Calculated properties

clean NiAl(110) surface, surface Ni atom (bonded to 6 Al and 4 Ni, and to Si of the adsorbate; 0.1 Å below the adsorbate-free surface's top heavy atom) beside intact adsorbed SiH3, θ = 1.08 nm⁻² by r2SCAN on r2SCAN+rVV10 geometries → Q$_{Bader}$ of Ni (ground state) -1.74 e, Bader charge on Ni in the core-hole state, including the charge of the hole -0.92 e
bare (010) surface of NiSi (space group Pnma, b < a and b < c), surface Ni atom (bonded to 4 Si, and to C of the adsorbate; 0.1 Å below the adsorbate-free surface's top heavy atom) beside intact adsorbed CF, θ = 0.89 nm⁻² by r2SCAN on r2SCAN+rVV10 geometries (remark: the thin slab distorts; the surface is metastable, as it has a lower form; a bond of the surface opens) → Q$_{Bader}$ of Ni (ground state) -0.33 e, Bader charge on Ni in the core-hole state, including the charge of the hole 0.00 e